According to DFT (r2SCAN), Cr at the Ti position in beta-Ti3Au (1 in every 24 substituted) has a near-EF spin polarization of -1.00 % and a maximum site-projected spin moment of 2.930 μB.
According to DFT (r2SCAN), As substituting for S in NpOS [P4/nmm] (1 in 8) (remark: doubtful) has a near-EF spin polarization of 89.42 %.
According to hybrid DFT (HSE06), the (010) surface of CoNiCu4 [Cm] (3.7 Å film) (remark: doubtful) has a near-EF spin polarization of -11.32 %.
At the DFT (r2SCAN) level, the (001) surface of gadolinium cobalt aluminum germanide (Gd2CoAl4Ge2) [I4/mmm] (t_film = 9.7 Å) (remark: doubtful) shows a near-EF spin polarization of 58.50 %.
At the vdW-DF2 level, Cu substituting for Ni in RuCo2NiAl4 [C2] (1 in 4) (remark: doubtful: the run may have ended in a false, metastable or unconverged electronic or spin state) shows a near-EF spin polarization of 2.21 %, a total magnetization of the cell of 0.607 μB and a maximum site-projected spin moment of 0.143 μB.
At the DFT (LDA) level, the (100) surface of Hf2IrCo2 [P4/mbm] (9.9 Å film) shows a near-EF spin polarization of -34.31 % and a maximum site-projected spin moment of 1.486 μB.
At the hybrid DFT (HSE06) level, zirconium iron antimonide (Zr10FeSb5) [C2] (remark: doubtful: the cells may be in different spin or electronic states, so their differences needn't come from the stated change) shows a near-EF spin polarization of -9.29 %.
At the DFT (r2SCAN) level, a neutral K self-interstitial in Cl2 F2 K1 Ti1 [P4/mmm] (supercell size: 24 atoms) shows a near-EF spin polarization of 99.82 %, a total magnetization of the cell of 5 μB and a maximum site-projected spin moment of 0.935 μB.
At the DFT-PBEsol level, the (10-10) surface of Mg2MnPd3 intermetallic [P-3m1] (t_film = 11.4 Å) (remark: not the ground state; doubtful) shows a near-EF spin polarization of -16.63 %.
At the r²SCAN+rVV10 level, Re substituting for Ag in Ag [Fm-3m] (1 in 27) shows a near-EF spin polarization of -25.48 %.
According to DFT (r2SCAN), the (11-20) surface of CoCu5Al [R3m] (5.1 Å film) has a near-EF spin polarization of -21.30 % and a maximum site-projected spin moment of 2.093 μB.
According to DFT (r2SCAN), As at the P position in iron palladium phosphide (FePdP) [P4/nmm] (1 in every 8 substituted) has a near-EF spin polarization of -56.71 %, a total magnetization of the cell of 7.577 μB and a maximum site-projected spin moment of 1.501 μB.
At the r²SCAN+rVV10 level, Cr at a substitutional site in diamond cubic Sn (1 in every 32 substituted) (remark: doubtful) shows a near-EF spin polarization of 28.55 % and a total magnetization of the cell of 3.086 μB.
At the BEEF-vdW level, Pd at the Si position in full-Heusler Co2FeSi (1 in every 8 substituted) (remark: doubtful) shows a near-EF spin polarization of -48.70 %.
According to DFT (r2SCAN), a neutral vacancy on the Cr sublattice (14-fold site) in chromium nitride (Cr8N) [P4_2/mnm] (supercell size: 36 atoms) (remark: doubtful) has a near-EF spin polarization of -12.69 %, a total magnetization of the cell of 3.539 μB and a maximum site-projected spin moment of 2.276 μB.
At the DFT-PBEsol level, the (100) surface of dysprosium iridium silicide (DyIr2Si2) [I4/mmm] (t_film = 8.1 Å) shows a near-EF spin polarization of -73.24 % and a maximum site-projected spin moment of 4.710 μB.